First-principles data

Within PBEsol, a neutral Nb-site vacancy (site 3 of 3) in TaNb3VN5 (Amm2) (simulation box of 50 atoms) is found to have a density of states within about 0.4 eV of the Fermi energy of 0.224 states/eV per atom.

Within HISS, Al substituting for Si (4-fold site) in Ba2MgAu4Si3 (P-4m2) (1 in 12) is found to have a density of states within about 0.4 eV of the Fermi energy of 0.326 states/eV per atom.

Within r2SCAN+D3(BJ)+SOC, a neutral Pd-on-Ir antisite in IrPt4Pd3 (C2/m) (simulation box of 32 atoms) is found to have a density of states within about 0.4 eV of the Fermi energy of 1.344 states/eV per atom.

Substitutional Si on the C site in MoMnGaC (P63mc) (1 out of 8) was studied in r2SCAN+rVV10, where its density of states within about 0.4 eV of the Fermi energy equals 0.436 states/eV per atom, its DOS spin polarization near EF equals -18.28 %, its net spin magnetization integrated over the cell equals 16.86 Bohr magnetons and its largest on-site spin moment equals 2.982 Bohr magnetons.

Within r2SCAN+D3(BJ)-ATM, Hf2Zr4Nb2CN7 (Cm) (far pair) is found to have a density of states within about 0.4 eV of the Fermi energy of 0.343 states/eV per atom and a pair association energy (negative favors association) of -0.036 eV.

Within rVV10, substitutional Cl on the Te site (site 1 of 5) in ordered Hf0.75Zr0.25Se0.75Te1.25 (P3m1) (1 out of 20) is found to have a density of states within about 0.4 eV of the Fermi energy of 0.302 states/eV per atom.

Y8SnSb3Te4 (R-3m) was studied in HSE06, where its density of states within about 0.4 eV of the Fermi energy equals 0.292 states/eV per atom.

Within r2SCAN-L, V2W6CN7 (P3m1) is found to have a density of states within about 0.4 eV of the Fermi energy of 0.459 states/eV per atom.

Within PBEsol, substitutional P on the N site (next to 6 Hf) in Hf2Ti2VN5 (R-3m) (x_P = 20%) is found to have a density of states within about 0.4 eV of the Fermi energy of 0.552 states/eV per atom.

Within vdW-DF3-opt2, a neutral Cu vacancy (next to 4 Cu and 4 Pt) in Ba2Pt5Cu5 (Pmmm) (24-atom cell) is found to have a density of states within about 0.4 eV of the Fermi energy of 0.453 states/eV per atom.

A neutral Y-on-Pb antisite in Y5NiPb3 (P63/mcm) (simulation box of 36 atoms) was studied in r2SCAN, where its density of states within about 0.4 eV of the Fermi energy equals 0.728 states/eV per atom.

Within PBEsol, Si8C7Ge (Amm2) is found to have a density of states within about 0.4 eV of the Fermi energy of 0.043 states/eV per atom.

Within LDA, Y5Co2Pt (Fmmm) is found to have a density of states within about 0.4 eV of the Fermi energy of 0.954 states/eV per atom.

Substitutional Ag on the Rh site in BaRhIrSn2 (P4/nmm) (x_Ag = 25%) was studied in r2SCAN, where its density of states within about 0.4 eV of the Fermi energy equals 0.643 states/eV per atom.

Within OFR2, Rh2InSi (P4/mmm) is found to have a density of states within about 0.4 eV of the Fermi energy of 0.324 states/eV per atom.

Within r2SCAN, VMoSi (P-62m) is found to have a density of states within about 0.4 eV of the Fermi energy of 0.534 states/eV per atom.

Within PBEsol, a neutral Mo-site vacancy in Mo3S3I (R-3) (simulation box of 28 atoms) is found to have a density of states within about 0.4 eV of the Fermi energy of 0.451 states/eV per atom.

Hf8C5N3 (R-3m) was studied in LDA, where its density of states within about 0.4 eV of the Fermi energy equals 0.208 states/eV per atom.

Within r2SCAN, substitutional C on the N site (next to 1 Hf and 5 Zr) in ordered Hf0.25Zr0.75N (C2/m) (x_C = 6.25%) is found to have a density of states within about 0.4 eV of the Fermi energy of 0.316 states/eV per atom.

Bi substituting for Nb in Nb3Ir (Pm-3n) (1 in 24) was studied in LDA, where its density of states within about 0.4 eV of the Fermi energy equals 0.759 states/eV per atom.

A neutral N-site vacancy in Ca3GaN (Pm-3m) (simulation box of 35 atoms) was studied in PBEsol, where its density of states within about 0.4 eV of the Fermi energy equals 0.719 states/eV per atom.

Pt substituting for Sn in D019 Ti3Sn (P63/mmc) (8.33% Pt) was studied in MS0 (remark: doubtful: the average over energy may be far from the value at the Fermi level itself, and can even change the other way), where its density of states within about 0.4 eV of the Fermi energy equals 1.089 states/eV per atom.

Within LDA, Hf2GeAs3 (P-4m2) is found to have a density of states within about 0.4 eV of the Fermi energy of 0.312 states/eV per atom.

Within BLYP, HfZrTi6Ge4 (Amm2) is found to have a density of states within about 0.4 eV of the Fermi energy of 1.067 states/eV per atom.